First-principles data

At the WC level, the (11-20) surface of NbS (space group P-6m2) (8.2 Å film) (remark: doubtful: it includes the strain energy of another functional's geometry) shows a surface formation energy of 1.53 J m⁻².

According to LDA, a (10-10)-oriented surface of KSnAs (space group P6_3mc) (3.6 Å film) (remark: doubtful: it includes the strain energy of another functional's geometry) has a surface formation energy of 0.53 J m⁻².

According to LDA, a (001)-oriented surface of TiVSi4 (space group P2/c) (8.1 Å film) (remark: doubtful: it includes the strain energy of another functional's geometry) has a surface formation energy of 2.64 J m⁻².

At the PBE level, the (11-20) surface of In4NP3 (space group R3m) (8.1 Å film) shows a surface formation energy of 0.45 J m⁻².

According to PBEsol, a (11-20)-oriented surface of SnGeSeTe (space group R3m) (4.2 Å film) has a surface formation energy of 0.27 J m⁻².

According to SevenNet-0 (machine-learned potential), the (100) surface of NaLaCd4P4 (space group P2/m) (7.0 Å film) has a surface formation energy of 0.32 J m⁻².

At the PBEsol level, a (110)-oriented surface of RuNiAl2 (space group P4/mmm) (6.3 Å film) shows a surface formation energy of 2.19 J m⁻².

According to PET-OMat-S (machine-learned potential), a (101)-oriented surface of GdFe2Sb2 (space group I4/mmm) (7.5 Å film) has a surface formation energy of 0.58 J m⁻².

At the PBEsol level, a (110)-oriented surface of Li2AgPb (space group F-43m) (9.4 Å film) shows a surface formation energy of 0.71 J m⁻².

At the vdW-DF-cx level, a (100)-oriented surface of TiNbO4 (space group Cmmm) (9.9 Å film) shows a surface formation energy of 1.20 J m⁻².

As measured, Mo (Im-3m) has a mean surface energy of 1.96 J/m² (at melting point). According to PET-OMat-S (machine-learned potential), a (001)-oriented surface of body-centered cubic molybdenum (6.3 Å film) has a surface formation energy of 3.11 J m⁻².

At the CHGNet 0.3.0+D3(BJ) (machine-learned potential) level, the (001) surface of CdSe2O5 (space group C2/c) (13.1 Å film) shows a surface formation energy of 0.30 J m⁻².

According to PBE, a (10-10)-oriented surface of Pt2Al3 (space group P-3m1) (11.0 Å film) has a surface formation energy of 1.85 J m⁻².

According to PBEsol, a (11-20)-oriented surface of In3AlP4 (space group P3m1) (6.1 Å film) has a surface formation energy of 0.70 J m⁻².

At the PBE level, a (110)-oriented surface of LaO (lanthanum monoxide) (space group Fm-3m) (9.0 Å film) (remark: doubtful: it includes the strain energy of another functional's geometry) shows a surface formation energy of 1.24 J m⁻².

According to PBE, a (010)-oriented surface of TaNbC2 (space group R-3m) (6.3 Å film) (remark: doubtful: it includes the strain energy of another functional's geometry) has a surface formation energy of 3.27 J m⁻².

At the r²SCAN level, a (110)-oriented surface of CoPt2Ni (space group Pmmm) (8.7 Å film) (remark: doubtful: it includes the strain energy of another functional's geometry) shows a surface formation energy of 1.76 J m⁻².

At the PBEsol level, a (100)-oriented surface of Ga2PSb (space group Pmn2_1) (6.2 Å film) (remark: doubtful: it includes the strain energy of another functional's geometry) shows a surface formation energy of 0.57 J m⁻².

At the PET-OMat-S+D3(BJ) (machine-learned potential) level, a (100)-oriented surface of TaAs (tantalum monoarsenide) (space group I4_1md) (6.9 Å film) shows a surface formation energy of 2.88 J m⁻².

According to PBEsol, a (110)-oriented surface of Na3Li3Cl4I2 (space group P2/m) (3.5 Å film) has a surface formation energy of 0.32 J m⁻².

According to MACE-MPA-0 (machine-learned potential), the (11-20) surface of Al2PAs (space group R-3m) (16.4 Å film) has a surface formation energy of 0.68 J m⁻².

According to PET-MAD-S 1.6 (machine-learned potential), a (11-20)-oriented surface of AgIn (space group P-6m2) (4.8 Å film) has a surface formation energy of 0.66 J m⁻².

Measurements on TaC (phase not stated) find a mean surface energy of 1.29 J/m² (1373 K). According to PBE, the (11-20) surface of WC-type TaC (space group P-6m2) (10.6 Å film) (remark: doubtful: it includes the strain energy of another functional's geometry) has a surface formation energy of 2.62 J m⁻².

According to r2SCAN+rVV10, a (0001)-oriented surface of Nb3Te4 (space group P6_3/m) (9.0 Å film) (remark: doubtful: it includes the strain energy of another functional's geometry) has a surface formation energy of 1.07 J m⁻².